Simulation summary

Calculations on the band of the antisymmetric Si-O stretch of O bonded to two Si (one mode per cell) at the reacting site before the step O-SiMe3* + ZrCp(NMe2)3 → O-Zr(C5H5)(NMe2)2* + SiMe3(NMe2) (earlier: SiMe3(NMe2) binds at O-H and loses NMe2 as HNMe2) on α-cristobalite SiO₂(101) surface with 4.9 single silanol groups per nm² (cell covering 1.6 square nanometres) with rev-vdW-DF2 yield a mean length of the stretching bonds of 1.640 Å.